Compound	Symmetry	Method	Result
triclinic NH₄Se₃F	P1̄, triclinic	r2SCAN+D4	theoretical least direct gap 1.95 eV
NdMo2SiN	Cmcm	PBE	shear modulus 76 GPa; Young's modulus 198 GPa
cubic CsICl₂	Pa3̄, cubic	r²SCAN	magnetic moment 0.00 μB per atom
monoclinic AgPdF₄	P2₁/c, monoclinic	r²SCAN	formation energy -1.43 eV per atom